Computed values

monoclinic Ga2Mg3Ba (C2/m, #12) by r2SCAN => single-crystal elastic constant C11 56.5 GPa, single-crystal elastic constant C12 28.1 GPa, single-crystal elastic constant C13 30.9 GPa, single-crystal elastic constant C22 73.1 GPa, single-crystal elastic constant C23 22.1 GPa, single-crystal elastic constant C33 62.2 GPa
Y2HfCo2 (Immm) by r2SCAN => single-crystal elastic constant C11 106 GPa, single-crystal elastic constant C12 73.0 GPa, single-crystal elastic constant C13 61.9 GPa, single-crystal elastic constant C22 135 GPa, single-crystal elastic constant C23 29.4 GPa, single-crystal elastic constant C33 124 GPa
Mg7Zr (Fm-3m) by r2SCAN => single-crystal elastic constant C11 53.6 GPa, single-crystal elastic constant C12 42.9 GPa, single-crystal elastic constant C44 41.5 GPa
monoclinic Ga3Cu2Mg2 (C2/m, #12) by r2SCAN => single-crystal elastic constant C11 138 GPa, single-crystal elastic constant C12 35.0 GPa, single-crystal elastic constant C13 49.5 GPa, single-crystal elastic constant C22 159 GPa, single-crystal elastic constant C23 69.8 GPa, single-crystal elastic constant C33 148 GPa